According to HSE06, isolated zirconium in 2-nm-thick HfO$_2$ atop 1.25-nm-thick SiO$_2$ has a binding energy of 0.000 eV.

According to PySCF (PBE0-D3 in an embedded cluster), C$_2$H$_4$ adsorbed at the Ca site of MgO(001) under −2% strain has a binding energy of 0.326 eV.